First-principles data

When a (101)-oriented surface of Ag2Al (P4/nmm, #129) (film thickness 11.1 Å) is calculated with PBEsol, the E_vac − EF is 4.3 eV.
When a (010)-oriented surface of LaFe2C2 (Fddd, #70) (film thickness 6.4 Å) is calculated with PBEsol, the E_vac − EF is 3.4 eV.
We ran HISS on a (0001)-oriented surface of Ag8Cu (R-3, #148) (film thickness 6.9 Å) (remark: doubtful) and found that its E_vac − EF is 4.4 eV.
When a freestanding sheet of Pt5Se7Te3 (Cm, #8) (2 layers thick) is calculated with rVV10 (remark: doubtful), the E_vac − EF is 5.2 eV.